Simulation summary

Compound  Case  Functional  Density of electronic states g(E) within roughly 0.2 eV on either side of the Fermi level [states/eV per atom]
Bi-I  +1.6% biaxial strain in the (11-20) plane  r2SCAN+D4  0.088